DFT results

We ran DFT (r2SCAN) on scandium phosphate (ScPO₄) (P6₃mc, no. 186) and found that its effective mass of electrons is 4.20 mₑ.

We ran r2SCAN+rVV10 on As₂ClSe₂ (P1̄, no. 2) and found that its V_zz(Cl) is 25.1 ×10²¹ V/m², its asymmetry parameter of the electric field gradient at Cl is 0.06, its magnitude of the Cl quadrupole coupling constant is 49.6 MHz and its highest pure quadrupole resonance frequency of chlorine is 24.8 MHz.